r²SCAN+U run on V5O6 (P-1) finished: largest atomic magnetic moment = 1.99 μB, magnetic polarization J = 0.00 T, energy gain of the FM state over the most stable alternative spin configuration = -200.3 meV per magnetic atom
r2SCAN meta-GGA run on Mg4MnO5 (I4/m) finished: calculated smallest direct gap = 2.87 eV